{"formula": "Ca3Al2As4", "sg": "C2/c", "xc": "strained cells' levels (r²SCAN, without spin-orbit coupling)", "deformation potential constant for holes [eV]": 2.3}
{"formula": "Ga2CdHg3Mg2Cu2Te10", "sg": "C2", "xc": "hybrid DFT (HSE06)", "calculated E_gap [eV]": 1.16}
{"formula": "Zn4Te3S", "sg": "Pmc21", "xc": "r²SCANh", "calculated direct band gap [eV]": 2.37, "calculated E_gap with SO coupling [eV]": 2.15, "density [g/cm^3]": 5.39, "signed distance to the hull of all other phases (positive above) [meV/atom]": 36}
{"formula": "Cu16O7", "sg": "I-43m", "case": "temperature: 600, bands: hse06, doping: 21", "xc": "Boltzmann transport with scattering in proportion to the density of states (r²SCAN's bands fitted to HSE06's, with spin-orbit coupling)", "n-type Seebeck coefficient S (n = 10²¹ cm⁻³, T = 600 K, τ⁻¹ ∝ DOS) [μV/K]": -97, "S (p-type, 10²¹ cm⁻³, 600 K, 1/τ ∝ DOS) [μV/K]": 42}
{"formula": "Mo2Si3", "sg": "I4/mmm", "xc": "DFT-PBEsol", "density [g/cm^3]": 6.80, "signed distance to the hull of all other phases (positive above) [meV/atom]": 172, "DOS at the Fermi level [per eV per atom]": 0.70}
{"formula": "VMnSrO5", "sg": "Pbam", "xc": "DFT (r2SCAN)", "total magnetic moment per atom [μ_B/atom]": 0.00}
{"formula": "TiRaO3", "sg": "R3m", "xc": "DD-RSH-CAM with spin-orbit coupling", "calculated E_gap [eV]": 5.49}
{"formula": "GeRuSe", "sg": "Pmn21", "xc": "DD-RSH-CAM with spin-orbit coupling", "calculated E_gap [eV]": 0.83}
{"formula": "TbNiAl2", "sg": "Cmcm", "xc": "DFT-PBEsol", "density [g/cm^3]": 6.47, "DOS at the Fermi level [per eV per atom]": 0.48}
{"formula": "NiPtRh2O6", "sg": "R3", "xc": "Meep, on r²SCAN+U with the gap of HSE06", "WGP extinction ratio at 365 nm [dB]": 20.0, "wire-grid transmittance T at λ = 365 nm [%]": 66}
{"formula": "SnCuTlCs2Te4", "sg": "P212121", "xc": "DFT (r2SCAN)", "density [g/cm^3]": 5.52, "signed distance to the hull of all other phases (positive above) [meV/atom]": 27, "atomization energy per atom [eV per atom]": 2.83}
{"formula": "Nb3YO6", "sg": "P6322", "xc": "G0W0 with spin-orbit coupling", "calculated E_gap [eV]": 2.25}
{"formula": "TcIrMg2O6", "sg": "P-1", "xc": "DFT (r2SCAN)", "G [GPa]": 76, "modulus of elasticity [GPa]": 200}
{"formula": "CaNb2O6 (calcium metaniobate)", "sg": "P-31m", "xc": "DFT (r2SCAN)", "calculated E_gap [eV]": 4.08}
{"formula": "BeB2N2", "sg": "P3m1", "xc": "DFT (r2SCAN)", "average volume per atom [Å³ per atom]": 6.5}
{"formula": "AuPd3Sb6Te2", "sg": "R-3", "xc": "the bands' velocities (r²SCAN, with PBEsol's spin-orbit correction)", "unscreened free-carrier plasma energy (r2SCAN meta-GGA, any SOC correction included) [eV]": 3.62}